DFT results

PET-MAD-S 1.6 (machine-learned potential) run on B2TaZr (R-3m) (remark: without LO-TO splitting) finished: top zone-centre optical mode = 562 1/cm
PET-OMAD-S (machine-learned potential) run on ordered Zr0.2Ti0.8N (I4/m) (remark: without LO-TO splitting) finished: top zone-centre optical mode = 628 1/cm
PET-OMat-S (machine-learned potential) run on AlCoRu (Cmcm) (remark: without LO-TO splitting) finished: top zone-centre optical mode = 397 1/cm
PET-MAD-S 1.6 (machine-learned potential) run on ordered Ta0.4Nb0.6N (Amm2) (remark: without LO-TO splitting) finished: top zone-centre optical mode = 747 1/cm
PET-OMat-S+D3(BJ) (machine-learned potential) run on BiSSe2Y (R3m) (remark: without LO-TO splitting) finished: top zone-centre optical mode = 249 1/cm
PBEsol run on HgZrS3 (R-3c) (remark: without LO-TO splitting) finished: top zone-centre optical mode = 385 1/cm
PBEsol run on Mg2S3Sn (Immm) (remark: without LO-TO splitting) finished: top zone-centre optical mode = 277 1/cm
PBE run on Ag2Cl5Na3 (R-3m) (remark: without LO-TO splitting) finished: top zone-centre optical mode = 232 1/cm